Simulation summary

Q: What does transition-state theory on HSE06-D3(BJ)//r2SCAN+rVV10 give for the reaction SiHCl3(g) → SiCl3* + H* (dissociative adsorption) at two top atoms that surface each other across a trough (bare Si and bare Si) on otherwise H-covered Si(110) (1.25 nm² cell) (remark: r2SCAN+rVV10 missed its lab check on barriers)?
A: The decadic logarithm of the rate per available site in 1/s, from the gas phase over the barrier, at 1 Torr and 400 °C is 3.7, the decadic logarithm of the rate per available site in 1/s, from the gas phase over the barrier, at 1 Torr and 600 °C is 3.4, the decadic logarithm of the rate per available site in 1/s, from the gas phase over the barrier, at 1 Torr and 800 °C is 3.2, the decadic logarithm of the rate per available site in 1/s, from the gas phase over the barrier, at 1 Torr and 1000 °C is 3.2, the base-10 logarithm of the rate constant (s⁻¹) at 400 °C, with the adsorbed state as the initial state is 11.1 and the base-10 logarithm of the rate constant (s⁻¹) at 600 °C, with the adsorbed state as the initial state is 11.4.

Task: estimate the transition-state theory on r2SCAN+rVV10 result for the reaction O-H* + TiI4 → O-TiI3* + HI (first ligand exchange) on (101)-oriented alpha-cristobalite SiO2 with a silanol number of 4.9 OH/nm2 (all single silanols) (simulation cell of area 1.63 nm²) (remark: this method missed its lab check on barriers).
Answer: decadic logarithm of the rate of passage over the barrier (s⁻¹ per empty site) starting from gas at 1 Torr and 100 °C -0.2, decadic logarithm of the rate of passage over the barrier (s⁻¹ per empty site) starting from gas at 1 Torr and 200 °C -0.4, decadic logarithm of the rate of passage over the barrier (s⁻¹ per empty site) starting from gas at 1 Torr and 300 °C -0.5, decadic logarithm of the rate of passage over the barrier (s⁻¹ per empty site) starting from gas at 1 Torr and 400 °C -0.6, log_10 k(100 °C) for barrier crossing by the adsorbed reactant (k in s⁻¹) 4.1 and log_10 k(200 °C) for barrier crossing by the adsorbed reactant (k in s⁻¹) 5.8